Calculated properties

Calculations on a free-standing (100) film of 2 cation layers cut from polar orthorhombic (Pca21) Hf0.5Zr0.5O2 (polar axis c, Hf and Zr in alternate planes, bare, faces named by its polarization as cut) with LDA on r2SCAN+rVV10 geometries (remark: not checked against measurements; the film left that phase as it relaxed, and what it became depends on the search) yield a surface excess energy per unit area relative to the parent crystal, averaged over both sides of 1.615 J/m^2, a ΔE_tot w.r.t. the bulk P21/c phase of 1329.0 meV per cation and a vacuum level difference between the polar faces (positive minus negative) of 0.00 eV.